DFT results

Rh incorporated on the Zn sublattice in zinc oxide ZnO (under the most favourable growth conditions for the dopant, Δμ_Rh = 0 eV and Δμ_Zn = -1.7 eV relative to the elemental phases) was studied in r²SCAN with HSE06 band edges (remark: an unsure finite-size correction; not checked against measurements), where its defect formation energy of the +3 charge state for E$_{F}$ at the valence band edge equals -0.57 eV. the gas-phase dissociation WCl5(OiPr) → WCl4(OiPr) + Cl was studied in r²SCAN-D4//ωB97X-D3(BJ) (remark: not checked against measurements), where its ΔE$_{diss}$(0 K) equals 2.64 eV. the gas-phase dissociative ionization e⁻ + Ni(allyl)2 → Ni(allyl) + allyl⁺ + 2 e⁻ was studied in B2GP-PLYP-D3(BJ)//ωB97X-D3(BJ) (remark: not checked against measurements), where its thermodynamic threshold energy at 0 K equals 11.89 eV. Interstitial Ni in Si was studied in HSE06, where its closest nickel–silicon distance, charge state 0 equals 2.29 Å.